Calculated properties

At the PBEsol (partly with r2SCAN force constants) + T-matrix and Boltzmann transport level, H on N's site in beta-Si3N4 [P63/m] (2c (on the threefold axis) N site, charge -2, H relaxed off the site, like an interstitial beside a vacancy, no free-carrier scattering, 1e20 defects/cm³, averaged over directions) (remark: the same calculation in r2SCAN missed its lab check on dopants that give free carriers; the defect's scattering is probably a little low; this method makes the pure crystal's conductivity far too high; rough, as an atom is too loosely held to be harmonic) shows a lattice thermal conductivity κL at 200 K of 108 W/m-K, a lattice thermal conductivity κL at 400 K of 61.7 W/m-K and a lattice thermal conductivity κL at 600 K of 44.0 W/m-K.
According to r2SCAN + T-matrix and Boltzmann transport, substitutional chromium on the carbon site in 4H-SiC (4H polytype, quasi-cubic C site, neutral charge state with 2 unpaired electrons, Cr relaxed off-site into an interstitial–vacancy-like pair, defect concentration 1 × 10²⁰ cm⁻³, directionally averaged) (remark: this method missed its lab check; leaves out scattering by the defect's spin or reorientation) has a lattice thermal conductivity κL at 200 K of 273 W/m-K, a lattice thermal conductivity κL at 400 K of 118 W/m-K and a lattice thermal conductivity κL at 600 K of 81.1 W/m-K.
According to HSE06 (partly with r2SCAN force constants) + T-matrix and Boltzmann transport, substitutional niobium on the gallium site in ZB GaAs (net charge +1, 1 unpaired e⁻, 1E20 defects/cc, free-carrier scattering omitted) (remark: the same calculation in r2SCAN missed its lab check on dopants that give free carriers; the defect's scattering is probably a little low; leaves out scattering by the defect's spin or reorientation; from a small supercell, whose images affect the defect strongly) has a lattice thermal conductivity κL at 200 K of 38.0 W/m-K, a lattice thermal conductivity κL at 400 K of 21.7 W/m-K and a lattice thermal conductivity κL at 600 K of 15.2 W/m-K.
According to HSE06 (partly with r2SCAN force constants) + T-matrix and Boltzmann transport, the gold interstitial in zinc-blende InP [F-43m] (1×10²⁰ cm⁻³ of defects in the +1 charge state, neglecting phonon-carrier scattering) (remark: the same calculation in r2SCAN missed its lab check on dopants that give free carriers; the defect's scattering is probably a little low; rough, as an atom is too loosely held to be harmonic) has a lattice thermal conductivity κL at 200 K of 21.1 W/m-K, a lattice thermal conductivity κL at 400 K of 13.5 W/m-K and a lattice thermal conductivity κL at 600 K of 10.1 W/m-K.
At the r2SCAN + T-matrix and Boltzmann transport level, substitutional arsenic on the zinc site in zinc telluride (ZnTe) [F-43m] (1×10²⁰ cm⁻³ of defects in the +1 charge state, neglecting phonon-carrier scattering) (remark: this method missed its lab check on dopants that give free carriers; the defect's scattering is probably a little low) shows a lattice thermal conductivity κL at 200 K of 12.0 W/m-K, a lattice thermal conductivity κL at 400 K of 7.00 W/m-K and a lattice thermal conductivity κL at 600 K of 4.89 W/m-K.
At the PBEsol (partly with r2SCAN force constants) + T-matrix and Boltzmann transport level, substitutional scandium on the indium site in bixbyite In2O3 [Ia-3] (In site with C2 symmetry, charge state +2, free-carrier scattering neglected, defect concentration 1 × 10²⁰ cm⁻³) (remark: the same calculation in r2SCAN missed its lab check on dopants that give free carriers; the defect's scattering is probably a little low) shows a lattice thermal conductivity κL at 200 K of 17.9 W/m-K, a lattice thermal conductivity κL at 400 K of 8.38 W/m-K and a lattice thermal conductivity κL at 600 K of 5.72 W/m-K.
At the r2SCAN + T-matrix and Boltzmann transport level, the lithium interstitial in rutile SnO2 (q = +1, defect density 1×10²⁰ cm⁻³, without phonon-carrier scattering, orientational average) (remark: this method missed its lab check on dopants that give free carriers; the defect's scattering is probably a little low) shows a lattice thermal conductivity κL at 200 K of 62.5 W/m-K, a lattice thermal conductivity κL at 400 K of 29.3 W/m-K and a lattice thermal conductivity κL at 600 K of 19.1 W/m-K.
According to r2SCAN + T-matrix and Boltzmann transport, substitutional antimony on the selenium site in zinc-blende ZnSe (1×10²⁰ cm⁻³ of defects in the -1 charge state, neglecting phonon-carrier scattering) (remark: this method missed its lab check on dopants that give free carriers; the defect's scattering is probably a little low; the change in the bonds probably reaches beyond the atoms calculated) has a lattice thermal conductivity κL at 200 K of 23.4 W/m-K, a lattice thermal conductivity κL at 400 K of 11.5 W/m-K and a lattice thermal conductivity κL at 600 K of 7.33 W/m-K.
According to HSE06 (partly with r2SCAN force constants) + T-matrix and Boltzmann transport, H on As's site in zinc-blende InAs [F-43m] (neutral, H relaxed off the site, like an interstitial beside a vacancy, 1e20 defects/cm³) (remark: the same calculation in r2SCAN missed its lab check; from a small supercell, whose images affect the defect strongly) has a lattice thermal conductivity κL at 200 K of 14.0 W/m-K, a lattice thermal conductivity κL at 400 K of 8.56 W/m-K and a lattice thermal conductivity κL at 600 K of 6.25 W/m-K.
At the r2SCAN + T-matrix and Boltzmann transport level, Sr on Zn's site in wurtzite ZnO [P63mc] (neutral, 1e20 defects/cm³, averaged over directions) (remark: this method missed its lab check) shows a lattice thermal conductivity κL at 200 K of 43.0 W/m-K, a lattice thermal conductivity κL at 400 K of 22.6 W/m-K and a lattice thermal conductivity κL at 600 K of 15.0 W/m-K.
At the HSE06 (partly with r2SCAN force constants) + T-matrix and Boltzmann transport level, Ca on C's site in C [Fd-3m] (neutral, 1e20 defects/cm³) (remark: the same calculation in r2SCAN missed its lab check; rough, as its electronic state depends on the k-points) shows a lattice thermal conductivity κL at 200 K of 1040 W/m-K, a lattice thermal conductivity κL at 400 K of 461 W/m-K and a lattice thermal conductivity κL at 600 K of 395 W/m-K.
According to HSE06 (partly with r2SCAN force constants) + T-matrix and Boltzmann transport, the aluminum interstitial in β-Ga2O3 [C2/m] (q = +3, defect density 1×10²⁰ cm⁻³, without phonon-carrier scattering, orientational average) (remark: the same calculation in r2SCAN missed its lab check on dopants that give free carriers; the defect's scattering is probably a little low) has a lattice thermal conductivity κL at 200 K of 15.9 W/m-K, a lattice thermal conductivity κL at 400 K of 8.74 W/m-K and a lattice thermal conductivity κL at 600 K of 6.23 W/m-K.
At the r2SCAN + T-matrix and Boltzmann transport level, the carbon interstitial in corundum (Al2O3) (q = -2, defect density 1×10²⁰ cm⁻³, without phonon-carrier scattering, orientational average) (remark: this method missed its lab check on dopants that give free carriers; the defect's scattering is probably a little low) shows a lattice thermal conductivity κL at 200 K of 43.7 W/m-K, a lattice thermal conductivity κL at 400 K of 20.9 W/m-K and a lattice thermal conductivity κL at 600 K of 14.5 W/m-K.
At the PBEsol (partly with r2SCAN force constants) + T-matrix and Boltzmann transport level, the palladium interstitial in diamond cubic Si (with 1 × 10²⁰ cm⁻³ of charge-neutral defects) (remark: the same calculation in r2SCAN missed its lab check; rough, as an atom is too loosely held to be harmonic) shows a lattice thermal conductivity κL at 200 K of 66.1 W/m-K, a lattice thermal conductivity κL at 400 K of 41.9 W/m-K and a lattice thermal conductivity κL at 600 K of 31.0 W/m-K.
At the PBEsol (partly with r2SCAN force constants) + T-matrix and Boltzmann transport level, substitutional tantalum on the indium site in wurtzite InN [P6_3mc] (q = +2, defect density 1×10²⁰ cm⁻³, without phonon-carrier scattering, orientational average) (remark: the same calculation in r2SCAN missed its lab check on dopants that give free carriers; the defect's scattering is probably a little low; from a small supercell, whose images affect the defect strongly; the host's gap nearly or wholly closes in this functional) shows a lattice thermal conductivity κL at 200 K of 98.4 W/m-K, a lattice thermal conductivity κL at 400 K of 51.3 W/m-K and a lattice thermal conductivity κL at 600 K of 34.6 W/m-K.